First-principles data

| Formula | System | Functional | Remark | NQCC C_Q for ¹⁷O [MHz] |
|---|---|---|---|---|
| low-density a-InGaZnO4 (ρ = 4.75 g/cm³) | O atom (bonded to 2 In and 1 Ga at 1.90 to 2.20 Å), quenched structure 8, no defects | HSE06 on r2SCAN geometries | such values missed their lab check; a learned potential made the glass | 5.42 |